Within PBEsol ΔSCF on r2SCAN+rVV10 geometries, an F atom (in F5W; bonded to W; 1.9 Å above the adsorbate-free surface's top heavy atom; one of 2 alike) of the adsorbed product of the step WF6 → WF5* + F* on clean (-111)-oriented monoclinic HfO2 surface (adsorption density 0.76 nm⁻²) (remark: not checked against measurements; the product may have lower forms; less sure, as electrons probably drifted into a level that the hole pulls down) is found to have a F 1s core-electron binding energy shift (ΔCEBE) relative to F bound to W in an isolated WF6 molecule of -2.80 eV.